DFT results

clean wurtzite ZnO(10-10), surface O atom (bonded to H and 3 Zn; level with the adsorbate-free surface's top heavy atom) beside reacted HCl (split into Cl (on Zn) and H (on O)), coverage 0.75 per nm² by r2SCAN+rVV10 (remark: other products may be lower) => d(O–H) 0.97 Å, length of the shortest oxygen–zinc bond 2.01 Å, maximum O–Zn bond length 2.08 Å
amorphous Ga-Zn-O with Ga:Zn = 1:5, O atom (neighbours Ga at 1.85 Å (which has 4 O), Zn at 1.93 Å (4 O), Zn at 1.96 Å (4 O); 3.1 Å from the defect) at an O vacancy (charge 0; the missing O was bonded to 4 Zn; nearest metals Zn at 1.6 Å, Zn at 1.7 Å, Zn at 1.9 Å, Zn at 2.4 Å and Zn at 3.1 Å) by r²SCAN (remark: such values missed their lab check; a learned potential made the glass) => ¹⁷O quadrupole coupling constant (C_Q) 5.04 MHz, asymmetry parameter η of the electric field gradient tensor 0.11
BP (F-43m) with Si on 3.12% of the B sites (1.3×10²¹ cm⁻³), periodic array of neutral dopants, at the undoped r2SCAN lattice by r²SCAN (remark: not checked against measurements) => average linear lattice strain if the cell were allowed to relax 0.507 %, relative change in lattice parameter per unit dopant concentration 3.78 Å3, calculated shift in band-gap energy when only the dopants' lattice strain is included 0.021 eV
a free-standing (111) film of 6 cation layers cut from polar orthorhombic (Pca21) HfO2, polar axis c, 1×2 cell, with 2 × (OH⁻ added on the positive face and H⁺ added on the negative face), doped with 1 Si for Hf per 90 Å² cell, dopants in the outermost cation layer at the polarization's positive face by r2SCAN+rVV10 (remark: not checked against measurements; sensitive to the arrangement of H) => ΔE_vac(doped) − ΔE_vac(undoped) with ΔE_vac taken as positive minus negative polar face 0.20 eV
gaseous WEt4, name: tetraethyltungsten by ωB97M-V//ωB97X-D3(BJ) (remark: not checked against measurements) => adiabatic ionization energy (rearranged cation) 6.12 eV
amorphous InGaZnO₄ quenched at 3 K/ps, Ga atom (bonded to 5 O; 3.74 Å from the defect) at interstitial H (charge +1; as a hydroxyl; nearest metals In at 2.6 Å, In at 2.6 Å, In at 2.6 Å, Zn at 2.7 Å and Zn at 3.0 Å) by LAK on r2SCAN geometries (remark: such values missed their lab check; a learned potential made the glass) => ⁷¹Ga quadrupolar coupling constant C_Q -15.7 MHz
ligand-exchange pathway from RuOF₄ + Al(CH₃)₂Cl to RuOClF₃ + Al(CH₃)₂F in the gas phase by transition-state theory with Eckart tunneling on ωB97M-V//ωB97X-D3(BJ) (remark: not checked against measurements; overstated, as the saddle lies below the reactants) => log10 per-collision reaction probability (HPL, 100 °C) -0.6, log10 per-collision reaction probability (HPL, 200 °C) -1.6, log10 per-collision reaction probability (HPL, 300 °C) -2.2, log10 per-collision reaction probability (HPL, 400 °C) -2.7
OH-terminated α-cristobalite SiO₂(101) with 4.9 single Si-OH groups per nm², band of the Mo-H stretch of MoH bonded to two N and O (one mode per cell) at the reacting site after the step O-Mo(NMe2)3* → O-MoH(NMe2)2* + MeN=CH2 (earlier: Mo(NMe2)4 binds at O-H and loses NMe2 as HNMe2), 1.6 nm² cell by PBEsol (remark: such values missed their lab check in r2SCAN+rVV10; the product may have lower forms) => band position (harmonic approximation) 1798 cm-1
dissociation of SiHCl₃* into SiHCl₂* and Cl* on the Si-terminated (112) surface of tetragonal MoSi₂ precovered with 16.9 Si/nm², 1.24 nm² cell by rev-vdW-DF2 (remark: this method missed its lab check on clean surfaces' barriers; the surface itself rearranges; the layer rearranges into a lower form than its reference; the layer has a lower arrangement that the search missed; counts from the reactant's rearranged layer; the top may be too high, as its layer is in a higher form than the reactant's) => activation energy (Ea) relative to the adsorbed reactant state 0.58 eV
4H-SiC (space group P63mc), P on Si's site next to interstitial N, in its lowest form at each charge by r²SCAN (remark: not checked against measurements) => lowest principal elastic dipole moment at charge +1 and EF = Ev (positive sign: defect expands the lattice) 2.4 eV, middle eigenvalue of the elastic dipole tensor, charge state +1, EF at the valence band maximum (positive for lattice expansion) 6.0 eV, largest eigenvalue of the defect force-dipole tensor at charge +1, with the Fermi level at the valence band edge (positive when the defect expands the lattice) 29.6 eV
single H substituting for one O in amorphous In–Nb oxide of composition In:Nb = 5:1 by HSE06 (remark: a learned potential made the glass; not checked against measurements) => σ over sites of the H insertion energy per atom, from H₂ gas into the vacancy, empty charge state 0, filled charge state +1, EF = CBM 0.37 eV, σ over sites of the H insertion energy per atom, from H₂ gas into the vacancy, empty charge state +2, filled charge state +1, EF = CBM 0.23 eV
supported 3-atom In cluster on hydroxylated m-HfO₂(-111) bearing 2.3 terminal and 2.3 bridging OH groups per square nanometre, lowest form found, unreacted with the surface by r2SCAN+rVV10 (remark: this method missed its lab check) => average adatom–adatom binding energy per atom of the cluster, isolated-adatom reference (positive = attractive) 0.21 eV, detachment energy of one atom to an isolated adatom 0.40 eV, cohesive energy per atom of the adsorbed cluster, including its bonding to the surface, vs. free atoms (positive = bound) 1.83 eV
HfZrO₄ (space group Pc), Ta dopant on a Hf site, polar orthorhombic phase, Hf and Zr in alternate (001) planes, charge 0, spin 1/2, about C1 symmetry, nucleus: O with 1 Ta at 2.09 Å, 2 Zr at 2.14 to 2.25 Å and 1 Hf at 2.28 Å, 2.09 Å from the atom with the most spin by HSE06 => principal component of A(¹⁷O) with the smallest absolute value -2.54 MHz, principal component of A(¹⁷O) with the second-largest magnitude 4.14 MHz, ¹⁷O A-tensor eigenvalue of largest magnitude 5.86 MHz, core spin-polarisation contribution to A_iso(¹⁷O) 0.16 MHz
In-for-As substitution near the interface of HfO₂ with In-terminated InAs(001), 8.2 Å into the InAs from interface 1, the upper cation-terminated (001) face of InAs against HfO2, at a site bonded to 4 In by HISS (remark: one site in one model; not converged with the cell's size; the same calculation in HSE06 missed its lab check) => thermodynamic charge-state transition energy (+2/+1) from the valence band top of InAs 0.05 eV
clean CoSi₂(111) surface with Si–Co–Si trilayer termination, N atom (bonded to 2 C and Al, and to Si of the surface; one of 2 alike) of intact adsorbed Al(NMe2)3, coverage 0.91 per nm² by RPBE ΔSCF on r2SCAN+rVV10 geometries (remark: not checked against measurements) => core-level N 1s binding-energy shift (relative to N bonded to 2 C and Al in gaseous Al(NMe2)3, after adding the adsorbate-free surface's work function) 0.68 eV
amorphous Ga-Zn oxide (Ga:Zn = 1:1), O atom (bonded to 2 Ga and 1 Zn; 2.74 Å from the defect) at an O vacancy (charge +2; the missing O was bonded to 2 Ga and 1 Zn; nearest metals Ga at 2.7 Å, Ga at 3.2 Å, Ga at 3.3 Å, Zn at 3.4 Å and Ga at 3.5 Å) by HSE06 on r2SCAN geometries (remark: such values missed their lab check; a learned potential made the glass; includes a lasting rearrangement of the glass) => ¹⁷O quadrupole coupling constant (C_Q) 4.95 MHz